crystal; symmetry; theory; remark; result
Pt-Pd-Cu compound Pt₂PdCu₃; P4/mmm, No. 123; HSE06; -; N(E) within ~0.2 eV of E_F 0.373 states/eV per atom
Ti₂Pt₂GeC; R3m, No. 160; r2SCAN; -; lowest q = 0 optical phonon frequency ν_opt (minus sign if imaginary) 63.37 1/cm
Ca₂HfSe₄ (calcium hafnium selenide); I4/mmm, No. 139; SevenNet-l3i5 (machine-learned potential); without LO-TO splitting; highest Γ-point phonon frequency 237 1/cm
TiVC; P4/nmm; PBEsol; -; calculated band-gap energy 0.00 eV